First-principles data

[rev-vdW-DF2] TaTi2Ge6(001) surface (C222, no. 21), film 6.7 angstroms in thickness: density of states within about 0.2 eV of the Fermi level = 0.970 states/eV per atom
[LDA] AlZr4(110) surface (I4/m, no. 87), film 9.9 angstroms in thickness: density of states within about 0.2 eV of the Fermi level = 1.335 states/eV per atom
[HSE06] DyAgSb2 (P4/nmm): density of states within about 0.2 eV of the Fermi level = 0.252 states/eV per atom, spin polarisation near the Fermi level = 3.70 %, largest spin moment on one atom = 5.040 μB
[HSE06] Al3RhIr2Zr3(10-10) surface (P-62m, no. 189), film 6.1 angstroms in thickness: density of states within about 0.2 eV of the Fermi level = 0.530 states/eV per atom
[r2SCAN] GaPd7As2(100) surface (I4/mmm, no. 139), film 7.9 angstroms in thickness: density of states within about 0.2 eV of the Fermi level = 0.397 states/eV per atom
[r2SCAN] RhCu5 (R32): density of states within about 0.2 eV of the Fermi level = 0.429 states/eV per atom
[r2SCAN] Ru2YGeSi, (100) film, roughly 8 angstroms thick: density of states within about 0.2 eV of the Fermi level = 0.707 states/eV per atom
[r2SCAN+D3(BJ)] Ga6ZnCa2 (C2/m, no. 12): density of states within about 0.2 eV of the Fermi level = 0.304 states/eV per atom
[r2SCAN-L] Ga3NPSb (Imm2, no. 44): density of states within about 0.2 eV of the Fermi level = 0.188 states/eV per atom
[HSE06] LaLuO2(11-20) surface (R-3m, no. 166), film 10.1 angstroms in thickness: density of states within about 0.2 eV of the Fermi level = 0.325 states/eV per atom
[BLYP] PdRhFe(110) surface (P4/nmm, no. 129), film 3.8 angstroms in thickness (remark: doubtful): density of states within about 0.2 eV of the Fermi level = 1.494 states/eV per atom
[r2SCAN] Zn3Cu2Au4(001) surface (C2/m, no. 12), film 17.7 angstroms in thickness: density of states within about 0.2 eV of the Fermi level = 0.278 states/eV per atom
[BEEF-vdW] NbMo5 (C2/m): density of states within about 0.2 eV of the Fermi level = 0.549 states/eV per atom
[SOGGA] BiIn3Ba, (100) film, approximately 7 Å thick, with Pb on the outermost In sites (remark: doubtful): density of states within about 0.2 eV of the Fermi level = 0.540 states/eV per atom
[r2SCAN] Pd2AgSb, (110) film, about 9 Å thick (on the ordered crystal's own axes), with Au for the outermost Ag: density of states within about 0.2 eV of the Fermi level = 0.482 states/eV per atom
[r2SCAN+SOC] AlAu4Y5 (P4/mmm, no. 123): density of states within about 0.2 eV of the Fermi level = 0.497 states/eV per atom
[PBEsol] Co2Ti2Y(100) surface (I4/mmm, no. 139), film 4.1 angstroms in thickness: density of states within about 0.2 eV of the Fermi level = 1.093 states/eV per atom
[r2SCAN] Sc4PdAg3 (P4/mmm), (110) surface, 7.1 Å film: density of states within about 0.2 eV of the Fermi level = 0.961 states/eV per atom
[PBEsol] ScTiIr (P-62m), (10-10) surface, 15.0 Å film: density of states within about 0.2 eV of the Fermi level = 1.225 states/eV per atom
[PBEsol] CuZr2Si4(001) surface (Cmcm, no. 63), film 9.2 angstroms in thickness: density of states within about 0.2 eV of the Fermi level = 0.479 states/eV per atom
[LDA] BiAgMg(110) surface (F-43m, no. 216), film 11.7 angstroms in thickness: density of states within about 0.2 eV of the Fermi level = 0.227 states/eV per atom
[PBEsol] PtCo(11-20) surface (R3m, no. 160), film 5.3 angstroms in thickness: density of states within about 0.2 eV of the Fermi level = 1.246 states/eV per atom, spin polarisation near the Fermi level = -46.35 %, largest spin moment on one atom = 2.082 μB
[HSE06] AlZn2Y2, (100) film, thickness ≈ 10 Å, indices referred to the ordered cell, Sc substituted for the outermost Y: density of states within about 0.2 eV of the Fermi level = 0.698 states/eV per atom
[SOGGA] Ti2Ta2Zn (Fmmm), (010) surface, 8.7 Å film: density of states within about 0.2 eV of the Fermi level = 1.373 states/eV per atom